## NaLi₅S₆ in R32
PBEsol results
E_f: -0.90 eV per atom

## trirutile CuTa₂O₆
PBEsol results
E_f: -2.36 eV per atom

## Pd5SnGe in P4/mmm
PET-OMAD-S (machine-learned potential) results
E_f: -0.55 eV per atom

## YZrGe in I4/mmm
MS2 results
remark: doubtful: it includes the strain energy of another functional's geometry
E_f: -0.78 eV per atom